Simulation summary

Q: What does optB88-vdW give for AuIrPtTi (Pmmm, No. 47) (constrained to the TiIrPtNi lattice)?
A: The density of states within about 0.2 eV of the Fermi level is 0.436 states/eV per atom and the mean Fermi velocity is 2.900 10⁵ m/s.

Task: estimate the DFT-PBEsol result for LaO6SbZr (P312, No. 149) (remark: without LO-TO splitting).
Answer: top optical phonon 635 cm⁻¹

Task: estimate the MACE-MPA-0 (machine-learned potential) result for B4Cr (Immm, No. 71) ([100] axis strained by +1.6%, remaining dimensions unchanged).
Answer: energy relative to the unstrained cell 3.050 meV/atom and uniaxial stress, positive in tension 8.118 GPa

Task: estimate the DFT-r2SCAN result for CN2TaZr2 (Imm2, No. 44).
Answer: density 9.450 g/cm³, mean distance to the nearest neighbour 2.241 Å, lattice constant a 3.221 Å, lattice constant b 4.547 Å, lattice constant c 9.681 Å and mean distance from the Ta site to its 6 nearest neighbours 2.253 Å

Task: estimate the DFT-r2SCAN result for CaMg3 (Fm-3m, No. 225).
Answer: lattice constant a 7.453 Å, density 1.812 g/cm³ and mean distance to the nearest neighbour 3.227 Å

Task: estimate the DFT-PBEsol result for Ba2SrCl6 (P-62m).
Answer: elastic constant C13 27.28 GPa, elastic constant C33 57.56 GPa, elastic constant C44 20.18 GPa, Poisson's ratio (Hill average) 0.307, longitudinal speed of sound in a polycrystal 4.013 km/s and transverse speed of sound in a polycrystal 2.119 km/s

Q: What does DFT-r2SCAN give for AlCo2Ni (P4/mmm, No. 123) (-1% [110] uniaxial strain)?
A: The volume is 11.2 Å³ per atom.

Q: What does TM give for IrMo2Ni (Pmmm, No. 47)?
A: The density of states within about 0.2 eV of the Fermi level is 0.738 states/eV per atom and the mean Fermi velocity is 3.771 10⁵ m/s.

Task: estimate the DFT (LDA) result for Nb3Mo2WRu3Ni3 (P-1) (remark: doubtful: it includes the strain energy of another functional's geometry).
Answer: energy of formation -0.09 eV per atom

Q: What does DFT-r2SCAN give for Ba2O6SnZr (P4/mmm, No. 123)?
A: The energy of formation is -3.09 eV per atom.

Task: estimate the PET-MAD-S 1.6 (machine-learned potential) result for Ge2PdSrZn (I-4m2, No. 119).
Answer: bulk modulus 75 GPa

Q: What does DFT-PBEsol give for RaPdBr6 (R-3m)?
A: The energy of formation is -1.11 eV per atom.

Q: What does DFT-PBEsol give for CsK3Cl4 (Cmmm) (+4.5% biaxial strain in the (010) plane) (remark: without LO-TO splitting)?
A: The top optical phonon is 165 cm⁻¹.

Task: estimate the DFT-HSE06 result for Ag7Pt (Fm-3m).
Answer: calculated band gap 0.00 eV

Task: estimate the DFT-PBEsol result for Al4Pd3Ru (Im-3m, No. 229).
Answer: volume 13.8 Å³ per atom

Task: estimate the PET-MAD-S 1.6 (machine-learned potential) result for Nb2CSi (Imm2).
Answer: shear modulus (Hill average) 111.2 GPa, Young's modulus (Hill average) 284.1 GPa, Poisson's ratio (Hill average) 0.277, longitudinal speed of sound in a polycrystal 7.132 km/s, transverse speed of sound in a polycrystal 3.959 km/s and elastic Debye temperature 555.2 K